First-principles data

Task: estimate the TASK result for a near-interface O vacancy in SiO2/Si3N4 (4.1 Å into the amorphous SiO2 from interface 2, at a site bonded to 2 Si) (remark: one site in one model; a metastable level in HSE06; not converged with the cell's size; the same calculation in HSE06 missed its lab check).
Answer: transition level above valence band of amorphous Si3N4 (0/-1) 1.58 eV